Computed values

With LDA, we obtain for MnFe3 (Pmma) a density of states within about 0.4 eV of the Fermi level of 1.320 states/eV per atom, a spin polarisation near the Fermi level of 31.33 % and a largest spin moment on one atom of 2.055 μB. Calculations on orthorhombic CIAs (#59) with TASK yield a mean electron mass of 1.07 electron masses. With PET-OMat-S+D3(BJ) (machine-learned potential), we obtain for orthorhombic tetraindium tritelluride (#58) (-4.5% biaxial strain in the (100) plane, other dimensions held) an energy relative to the unstrained cell of 35.82 meV/atom and a mean in-plane stress, positive in tension of -4.534 GPa. Calculations on monoclinic TiNi₂Al₅ (#10) with rMS-RPBEl yield a volume of 14.3 Å³ per atom.